First-principles data

At the rev-vdW-DF2 level, the band of the antisymmetric Ir-C stretch of CH bonded to two C and Ir (mixed with the skeletal bend at CH bonded to two C and Ir; rock of CH2 bonded to two C; the higher in wavenumber of 2 such; 2 modes per cell) at the reacting site after the step O-H* + Ir(EtCp)(cod) → O-Ir(cod)* + EtCpH (cod = 1,5-cyclooctadiene) on hydroxylated (101) face of α-cristobalite SiO2 with 4.9 OH nm⁻² present as single silanols (cell area 1.6 nm²) (remark: not checked against measurements; the product may have lower forms) shows an I_IR per cell (E ⊥ surface) of 0.4 km/mol.

According to rev-vdW-DF2, the band of the bend of OH bonded to three Hf (the higher in wavenumber of 2 such; one mode per cell) at the reacting site after the step N-H* + HfCl4 → N-HfCl3* + HCl on aminated monoclinic HfO2(001), with 3.8 bridging NH2 and 3.8 bridging OH per nm² (1.1 nm² cell) (remark: not checked against measurements; the product may have lower forms) has an I_IR per cell (E ⊥ surface) of 0.7 km/mol.

At the DFT-PBEsol level, the band of the Si-H stretch of SiH bonded to three Si (one mode per cell) at the reacting site after the step Si2H6(g) → Si2H5* + H* (at two neighbouring top atoms (bare Si and bare Si)) on otherwise H-passivated (111) surface of Si (cell area 1.2 nm²) (remark: not checked against measurements; the product may have lower forms) shows an I_IR per cell (E ⊥ surface) of 6.9 km/mol.

At the DFT-PBEsol level, the band of the antisymmetric deformation of CH3 bonded to N (4 modes per cell) at the reacting site after the step SiMe3(NMe2) → SiMe3* + NMe2* on unpassivated Ge(100) reconstructed into asymmetric dimers with p(2×2) periodicity (cell area 1.3 nm²) (remark: not checked against measurements; the product may have lower forms) shows an I_IR per cell (E ⊥ surface) of 5.7 km/mol.

At the rev-vdW-DF2 level, the band of the Pt-C stretch of CH bonded to two C and Pt (mixed with the skeletal bend at CH bonded to two C and Pt; one mode per cell) at the reacting site after the step Pt(MeCp)Me3 → C9H15Pt* + H* (Pt(MeCp)Me3 dissociates at a C-H bond of the ring's methyl) on ruthenium(0001) carrying a quarter monolayer of oxygen in hcp hollows, (2×2) (cell area 1.0 nm²) (remark: not checked against measurements; the product may have lower forms) shows an I_IR per cell (E ⊥ surface) of 0.0 km/mol.

At the DFT-PBEsol level, the band of the Si-H stretch of SiH2 bonded to two O (the higher in wavenumber of 2 such; one mode per cell) at the reacting site after the step O-H* + O-SiH2(NHtBu)* → (O)2SiH2* + tBuNH2 (earlier: SiH2(NHtBu)2 binds at O-H and loses NHtBu as tBuNH2) on amorphous InGaZnO4 with a surface OH density of 6.9 nm⁻² (cell area 1.2 nm²) (remark: not checked against measurements; one small patch, and a learned potential made the glass; the product may have lower forms) shows an I_IR per cell (E ⊥ surface) of 91 km/mol.

According to r²SCAN+rVV10, the band of the bend of CH bonded to two C and N (mixed with the rock of CH3 bonded to C; C-C stretch of CH3 bonded to C; the lower in wavenumber of 2 such; 2 modes per cell) at the reacting site after the step SiH3(NiPr2) → SiH3* + NiPr2* on clean Mo(110) (cell area 1.1 nm²) (remark: not checked against measurements; the product may have lower forms) has an I_IR per cell (E ⊥ surface) of 0.1 km/mol.

According to r²SCAN+rVV10, the band of the Si-O stretch of OH bonded to Si (3 modes per cell) at the reacting site after the step O-H* + Hf(NMe2)4 → O-Hf(NMe2)3* + HNMe2 on OH/NH-terminated β-Si3N4(0001) (6.0 OH nm⁻², 6.0 NH nm⁻²) (cell area 1.5 nm²) (remark: not checked against measurements; the product may have lower forms) has an I_IR per cell (E ⊥ surface) of 54 km/mol.